Computed values

compound  case  method  remark  quadrupole coupling C_Q of ¹⁷O [MHz]
amorphous InGaZnO4 of low density (5.53 g/cm³)  O atom (bonded to 1 In, 1 Ga and 1 Zn; to 1 In, 1 Ga and 2 Zn without the defect; 2.89 Å from the defect) at interstitial H (charge +1; as a hydroxyl; nearest metals Ga at 2.5 Å, In at 2.7 Å, In at 2.7 Å, In at 2.8 Å and Zn at 3.1 Å)  HSE06 on r2SCAN geometries  such values missed their lab check; a learned potential made the glass  3.94